DFT results

amorphous phase of In-Ga-Zn-O with 4:2:3 cation stoichiometry, O atom (bonded to 1 In and 3 Zn; 3.87 Å from the defect) at an O vacancy holding one H (charge +1; as H on metal; the missing O was bonded to 1 In, 1 Ga and 1 Zn; nearest metals Ga at 1.8 Å, In at 2.1 Å, Zn at 2.4 Å, In at 3.2 Å and Zn at 3.3 Å); r²SCAN (remark: not checked against measurements; a learned potential made the glass; without the cell's charged background, about 0.2 eV higher per unit of positive charge; with the core hole its sign may differ); initial-state contribution to the O 1s binding energy shift from the average over O atoms in the defect-free film 0.06 eV; initial-state ΔBE(O 1s) vs. the same atom without the defect 0.10 eV
protolytic elimination of CH3CHCH2 from Ir(CH2CHCH2)(CO)3 + HCOOH to form Ir(HCOO)(CO)3 in the gas phase; transition-state theory with Eckart tunneling on PW6B95-D3(BJ)//ωB97X-D3(BJ) (remark: the same calculation in ωB97M-V missed its lab check on rates); decadic logarithm of the reaction rate constant in cm³ per molecule per second at 100 °C in the high-pressure limit -28.3; decadic logarithm of the reaction rate constant in cm³ per molecule per second at 200 °C in the high-pressure limit -25.4; decadic logarithm of the reaction rate constant in cm³ per molecule per second at 300 °C in the high-pressure limit -23.5; decadic logarithm of the reaction rate constant in cm³ per molecule per second at 400 °C in the high-pressure limit -22.1